Simulation summary

[ωB97M-V//ωB97X-D3(BJ)] cleavage of the MoCl(CO)4–CO bond in gas-phase MoCl(CO)5 (remark: not checked against measurements): bond dissociation energy at 0 K = 1.06 eV